Compound & Space group & Theory & Remark & Formation energy referenced to the R$\bar{3}$m phases of Ga$_{6}$Se$_{3}$S$_{2}$ and Ga$_{6}$Te$_{3}$S$_{2}$ [meV atom⁻¹] \\
\hline
ordered Ga$_{6}$Te$_{2.5}$Se$_{0.5}$S$_{2}$ & P2/m & DFT-r2SCAN & doubtful: it includes the strain energy of another functional's geometry & 7.274 \\